Calculated properties

When gaseous ScI2(OH) (name: hydroxodiiodoscandium) is calculated with binary-encounter-Bethe (BEB) theory on G0W0 levels//ωB97X-D3(BJ) (remark: not checked against measurements), the Maxwellian-averaged ionization rate coefficient at an electron temperature of 2 eV is 9.4e-16 m³/s, the Maxwellian-averaged ionization rate coefficient at an electron temperature of 3 eV is 6.7e-15 m³/s, the Maxwellian-averaged ionization rate coefficient at an electron temperature of 5 eV is 3.6e-14 m³/s and the Maxwellian-averaged ionization rate coefficient at an electron temperature of 10 eV is 1.5e-13 m³/s.

When gaseous ScCl2(NiPr2) (name: dichloro(diisopropylamido)scandium) is calculated with binary-encounter-Bethe (BEB) theory on Hartree-Fock orbitals with an ωB97M-V threshold (remark: not checked against measurements), the Maxwellian-averaged ionization rate coefficient at an electron temperature of 2 eV is 6e-16 m³/s, the Maxwellian-averaged ionization rate coefficient at an electron temperature of 3 eV is 4.8e-15 m³/s, the Maxwellian-averaged ionization rate coefficient at an electron temperature of 5 eV is 3.2e-14 m³/s and the Maxwellian-averaged ionization rate coefficient at an electron temperature of 10 eV is 1.8e-13 m³/s.